Calculated properties

* cubic W (tungsten) (Im-3m), substitutional Hf on the W site at the 1/2⟨111⟩ screw dislocation, slip vector 1/2⟨111⟩, line sense along ⟨111⟩, one defect per 8.2 Å of dislocation length: PBEsol Hf nearest-neighbour distance at the dislocation core 2.72 angstrom, Löwdin atomic charge of Hf at the dislocation core -0.13 e, core-centre distance of the minimum-energy site 1.5 angstrom, ΔV/V (Voronoi) of its most favorable site in the clean core 3.4 %